Calculated properties

At the ωB97M-V/SMD//B3LYP-D4 with no outer waters and a literature proton hydration energy level, the reaction of [PtCl2(OH)2(H2O)2] with H⁺ and Cl⁻ in water to give [PtCl3(OH)(H2O)2] and H2O (remark: not checked against measurements, and ωB97M-V/SMD's mean absolute error on binding constants is 8.1 log units) shows a log Keq at 25 °C of 9.6 and a standard Gibbs free energy of reaction at 25 °C of -55.0 kJ/mol.
According to r2SCAN+rVV10, CoCp(CO)2 adsorbed on TiN(111), with a full layer of O in the places of the next N, and H on one O in three (non-dissociative adsorption, θ = 1.08 nm⁻²) (remark: an idealized termination) has an E_def(surface) of 0.05 eV, a molecular deformation energy on adsorption of 0.02 eV, a ΔE_int of the deformed adsorbate and slab of -1.03 eV and a change in nonlocal dispersion energy on adsorption of -0.50 eV.
According to rev-vdW-DF2, an antiparallel bilayer of HfS2 on GaS in AbbA AcB stacking (sites lettered from the bottom, anions in capitals, strained to a common lattice) (remark: not checked against measurements) has an electrostatic potential jump from the vacuum below to the vacuum above of -115.6 mV.
According to DD-PBE0 on HSE06 geometries, a nearest-neighbor As_Si–V_Si pair in quartz (silica) (P3_221) (charge 0, spin 1/2, about C1 symmetry, nucleus: Si with 4 O at 1.60 to 1.62 Å, 3.6 Å from the atom with the most spin) (remark: the isotropic part lacks core polarization) has a Si-29 contact hyperfine constant of -0.14 MHz and an axial component b of the ²⁹Si hyperfine tensor (A∥ = a + 2b) of -0.30 MHz.
According to CCSD(T)//ωB97X-D3(BJ), the gas-phase electron-impact dissociative ionization CF3SO3H + e⁻ → H⁺ + CF3SO3 + 2e⁻ (parent molecule: trifluoromethanesulfonic acid) (remark: not checked against measurements) has a reaction threshold energy from thermochemistry at 0 K of 18.31 eV.
At the detailed balance with unit sticking on r2SCAN+rVV10//rev-vdW-DF2 level, AlH2F adsorbed on Mo(110) (remark: the same calculation in rev-vdW-DF2 missed its lab check on binding energies; some starts fell apart, so it may be short-lived) shows a base-10 logarithm of the desorption rate constant in s⁻¹ at 200 °C of -18.8, a base-10 logarithm of the desorption rate constant in s⁻¹ at 300 °C of -12.7 and a base-10 logarithm of the desorption rate constant in s⁻¹ at 400 °C of -8.4.
At the DFT (r2SCAN) level, a Ga atom (bonded to 4 O; 3.13 Å from the defect) at interstitial H (charge -1; as H on metal; nearest metals Zn at 1.7 Å, In at 1.9 Å, Zn at 2.3 Å, Zn at 2.9 Å and Ga at 3.1 Å) in amorphous mixed oxide of indium, gallium and zinc in the atomic proportions 1:1:2 (remark: such values missed their lab check; a learned potential made the glass; usually not the lowest form at this charge; includes a lasting rearrangement of the glass) shows a ⁷¹Ga quadrupole coupling constant (C_Q) of 16.3 MHz and an EFG tensor asymmetry of 0.28.
According to HISS, the point defect Sn_Hf in monoclinic hafnium oxide (μ_tot(q = +1) = 1 μB, μ_tot(q = 0) = 0 μB) (remark: the host itself traps this carrier about as well; this method missed its lab check) has a (+1/0) level relative to the valence band maximum of 0.67 eV and a (+1/0) level's depth below the conduction band minimum of 5.91 eV.